DFT (PBEsol) run on (101)-oriented alpha-cristobalite SiO2 with 4.9 Q3 Si-OH surface sites per nm², band of the Si-O stretch of OH bonded to Si (mixed with the motion of the slab's own bonds; 3 modes per cell) at the reacting site after the step O-HfCl3* + O → O-HfOCl2* + Cl (earlier: HfCl4 binds at O-H and loses Cl as HCl), lateral cell size 1.6 nm² (remark: the product may have lower forms) finished: average length of the stretching bonds = 1.621 Å
r²SCAN+rVV10 run on otherwise H-terminated Si(110), band of the Si-C stretch of CH3 bonded to Si (one mode per cell) at the reacting site after the step Ga(CH3)3(g) → Ga(CH3)2* + CH3* (at two bonded surface atoms (bare Si and bare Si)), lateral cell size 1.3 nm² (remark: the product may have lower forms) finished: average length of the stretching bonds = 1.891 Å, Cartesian interatomic force constant along the bond = 12.7 eV/Å², assigned motion's contribution to the vibrational band = 72 %